Computed values

[transition-state theory on r²SCAN+rVV10] amorphous SiO2 with 4.1 OH per nm², reaction O-H* + MoO2Cl2 → O-MoO2Cl* + HCl at a full inhibitor layer of methanesulfonic acid (bound by MeSO3H + OH* → CH3SO3* + H2O; 3.4 per nm²), less one molecule per cell,, 1.45 nm² cell, gas at 10 Pa (remark: not checked against measurements; one patch of a glass that a learned potential made; the slab has a lower form; with estimated vibrations): log₁₀ of the net reaction rate per surface site (s⁻¹) at 250 °C, side reactions ignored = -3.1, log₁₀ of the net reaction rate per surface site (s⁻¹) at 400 °C, side reactions ignored = -2.7, log₁₀ of the net reaction rate per surface site (s⁻¹) at 550 °C, side reactions ignored = -2.3
[transition-state theory on optB88-vdW//r²SCAN+rVV10] clean ruthenium (0001) surface, reaction HfCl4 → HfCl3* + Cl* at a full inhibitor layer of C6H6 (bound by C6H6 → C6H6*; 2.5 per nm²), less one molecule per cell,, 1.57 nm² cell, gas at 10 Pa (remark: not checked against measurements; no saddle was found; the inhibitors move aside, over an unknown barrier; the product can fall back, so it assumes a further step that takes 1 s; the products lie above the transition state; with estimated vibrations): log₁₀ of the net reaction rate per surface site (s⁻¹) at 150 °C, side reactions ignored = -4.8, log₁₀ of the net reaction rate per surface site (s⁻¹) at 250 °C, side reactions ignored = -3.9, log₁₀ of the net reaction rate per surface site (s⁻¹) at 350 °C, side reactions ignored = -3.3
[transition-state theory on rev-vdW-DF2//r²SCAN+rVV10] amorphous Si3N4, surface groups: 4.3 NH2/nm² + 4.3 NH/nm², reaction Ru(PhEt)(Et-chd) → Ru(PhEt)* + Et-chd (Ru(PhEt)(Et-chd) = (1-ethyl-1,4-cyclohexadiene)(ethylbenzene)ruthenium), 1.16 nm² cell, gas at 10 Pa (remark: this method missed its lab check on sticking probabilities; a lower path may exist; an approximate top, which may be no true saddle; crowded by its periodic images; its edge-sharing tetrahedra may be unusually reactive; one patch of a glass that a learned potential made; the slab has a lower form): log₁₀ of the net reaction rate per surface site (s⁻¹) at 150 °C, side reactions ignored = -18.1, log₁₀ of the net reaction rate per surface site (s⁻¹) at 250 °C, side reactions ignored = -14.4, log₁₀ of the net reaction rate per surface site (s⁻¹) at 350 °C, side reactions ignored = -12.0, log₁₀ of the net reaction rate per surface site (s⁻¹) at 450 °C, side reactions ignored = -10.2
[transition-state theory on r²SCAN+rVV10] bare TiN(100), reaction toluidine → C7H8N* + H* (by C-H scission, on the surface's metal atoms; toluidine = p-toluidine), 1.16 nm² cell, gas at 10 Pa (remark: this method missed its lab check on sticking probabilities; assumes that the H is carried off): log₁₀ of the net reaction rate per surface site (s⁻¹) at 150 °C, side reactions ignored = -3.5, log₁₀ of the net reaction rate per surface site (s⁻¹) at 250 °C, side reactions ignored = -0.8, log₁₀ of the net reaction rate per surface site (s⁻¹) at 350 °C, side reactions ignored = -0.7, log₁₀ of the net reaction rate per surface site (s⁻¹) at 450 °C, side reactions ignored = -0.7
[transition-state theory on r²SCAN+rVV10] clean tungsten (110) surface, reaction Mo(CO)6 → Mo(CO)5* + CO* at a full inhibitor layer of trimethoxy(propyl)silane (bound by Si(nPr)(OMe)3 → SiC5H13O2* + CH2O* + ½ H2; 2.0 per nm²), 1.48 nm² cell, gas at 10 Pa (remark: not checked against measurements; a higher saddle may lie on the way; other bonds change too; the inhibitors move aside, over an unknown barrier; the product can fall back, so it assumes a further step that takes 1 s; with estimated vibrations): log₁₀ of the net reaction rate per surface site (s⁻¹) at 150 °C, side reactions ignored = 4.2, log₁₀ of the net reaction rate per surface site (s⁻¹) at 250 °C, side reactions ignored = 3.3, log₁₀ of the net reaction rate per surface site (s⁻¹) at 350 °C, side reactions ignored = 0.3
[transition-state theory on rev-vdW-DF2//r²SCAN+rVV10] clean copper (111) surface, reaction HfCp(NMe2)3 → C11H22HfN3* + H* (by C-H scission; HfCp(NMe2)3 = (cyclopentadienyl)tris(dimethylamido)hafnium) at a full inhibitor layer of butylamine (bound by BuNH2 → C4H10N* + ½ H2; 6.1 per nm²), less one molecule per cell,, 1.48 nm² cell, gas at 10 Pa (remark: not checked against measurements; a higher saddle may lie on the way; a product has no bond to the surface, and might desorb; a surface atom is drawn up, over an unknown barrier; an unconfirmed saddle; assumes that the H is carried off; with estimated vibrations): log₁₀ of the net reaction rate per surface site (s⁻¹) at 150 °C, side reactions ignored = -25.1, log₁₀ of the net reaction rate per surface site (s⁻¹) at 250 °C, side reactions ignored = -20.8, log₁₀ of the net reaction rate per surface site (s⁻¹) at 350 °C, side reactions ignored = -17.9
[transition-state theory on ωB97M-V//r²SCAN+rVV10] amorphous Al2O3 with 7.2 OH/nm², reaction O-H* + acetone → O-(acetone·H)*, 1.11 nm² cell, gas at 10 Pa (remark: r2SCAN+rVV10 missed its lab check on sticking probabilities; includes a surface proton's move; one patch of a glass that a learned potential made; the product can fall back, so it assumes a further step that takes 1 s; the slab has a lower form; with estimated vibrations): log₁₀ of the net reaction rate per surface site (s⁻¹) at 150 °C, side reactions ignored = -17.6, log₁₀ of the net reaction rate per surface site (s⁻¹) at 250 °C, side reactions ignored = -17.2, log₁₀ of the net reaction rate per surface site (s⁻¹) at 350 °C, side reactions ignored = -16.9, log₁₀ of the net reaction rate per surface site (s⁻¹) at 450 °C, side reactions ignored = -16.7
[transition-state theory on HSE06-D3(BJ)//r²SCAN+rVV10] model native oxide of W: a-WO3, 4.1 OH nm⁻², reaction O-H* + RuO4 → O* and (RuO4·H)*, 1.46 nm² cell, gas at 10 Pa (remark: r2SCAN+rVV10 missed its lab check on sticking probabilities; one patch of a glass that a learned potential made; the product can fall back, so it assumes a further step that takes 1 s; with estimated vibrations): log₁₀ of the net reaction rate per surface site (s⁻¹) at 150 °C, side reactions ignored = -18.9, log₁₀ of the net reaction rate per surface site (s⁻¹) at 250 °C, side reactions ignored = -17.6, log₁₀ of the net reaction rate per surface site (s⁻¹) at 350 °C, side reactions ignored = -16.6, log₁₀ of the net reaction rate per surface site (s⁻¹) at 450 °C, side reactions ignored = -15.9
[transition-state theory on HSE06-D3(BJ)//r²SCAN+rVV10] amorphous HfO2 with 6.7 OH/nm², reaction BCl3 → BCl2* + Cl*, 1.19 nm² cell, gas at 10 Pa (remark: r2SCAN+rVV10 missed its lab check on sticking probabilities; includes a surface proton's move; one patch of a glass that a learned potential made; other bonds change too; the product can fall back, so it assumes a further step that takes 1 s): log₁₀ of the net reaction rate per surface site (s⁻¹) at 150 °C, side reactions ignored = -1.1, log₁₀ of the net reaction rate per surface site (s⁻¹) at 250 °C, side reactions ignored = -0.8, log₁₀ of the net reaction rate per surface site (s⁻¹) at 350 °C, side reactions ignored = -0.6, log₁₀ of the net reaction rate per surface site (s⁻¹) at 450 °C, side reactions ignored = -0.4
[transition-state theory on HSE06-D3(BJ)//r²SCAN+rVV10] Cu2O(100) with 5.6 bridging OH per nm² (a model of copper's native oxide), reaction [C2H5O]* + MoCl5 → Cl* + [C2H5O]MoCl4 at a full inhibitor layer of ethanol (bound by EtOH + OH* → C2H5O* + H2O; 5.6 per nm²), 1.43 nm² cell, gas at 10 Pa (remark: not checked against measurements; from a constrained structure, not a true saddle; its electronic state is in doubt; other bonds change too; the adsorbed precursor is ionized, so this holds only at about one per cell; with estimated vibrations): log₁₀ of the net reaction rate per surface site (s⁻¹) at 250 °C, side reactions ignored = 2.0, log₁₀ of the net reaction rate per surface site (s⁻¹) at 400 °C, side reactions ignored = 1.6, log₁₀ of the net reaction rate per surface site (s⁻¹) at 550 °C, side reactions ignored = 1.4
[transition-state theory on HSE06-D3(BJ)//r²SCAN+rVV10] amorphous Ta2O5 with 4.7 OH per nm², reaction [C4H9O3P]H* + Hf(NMe2)4 → [C4H9O3P]Hf(NMe2)3* + HNMe2 (Hf(NMe2)4 = tetrakis(dimethylamido)hafnium) at a full inhibitor layer of butylphosphonic acid (bound by BuPO3H2 + OH* → PC4H10O3* + H2O; 4.7 per nm²), less one molecule per cell,, 1.27 nm² cell, gas at 10 Pa (remark: not checked against measurements; one patch of a glass that a learned potential made; the reference layer relaxed to a lower form; the slab has a lower form; with estimated vibrations): log₁₀ of the net reaction rate per surface site (s⁻¹) at 150 °C, side reactions ignored = 4.1, log₁₀ of the net reaction rate per surface site (s⁻¹) at 250 °C, side reactions ignored = 3.4, log₁₀ of the net reaction rate per surface site (s⁻¹) at 350 °C, side reactions ignored = 2.2
[transition-state theory on r²SCAN+rVV10] clean molybdenum (110) surface, reaction HfCl4 → HfCl4* (between the inhibitors) at a full inhibitor layer of 3-hexyne (bound by hexyne → C6H9* + ½ H2; 3.3 per nm²), less one molecule per cell,, 1.54 nm² cell, gas at 10 Pa (remark: not checked against measurements; from a constrained structure, not a true saddle; the top may be a constrained point on the way into the layer; with estimated vibrations): log₁₀ of the net reaction rate per surface site (s⁻¹) at 150 °C, side reactions ignored = 2.9, log₁₀ of the net reaction rate per surface site (s⁻¹) at 250 °C, side reactions ignored = 2.3, log₁₀ of the net reaction rate per surface site (s⁻¹) at 350 °C, side reactions ignored = 2.0